DFT results

orthorhombic HfO₂ (Pca2₁), yttrium-on-hafnium substitution, charge 0, spin 1/2, about C1 symmetry, nucleus: Y with 7 O at 2.15 to 2.43 Å, part of the defect, 4.67 Å from the atom with the most spin / PBEsol on HSE06 geometries (remark: a lower, rearranged state exists; the defect's images may have set the spin's place; the electron may be partly the host's own) / integrated spin magnetization in the atom's Voronoi volume 0.004 electrons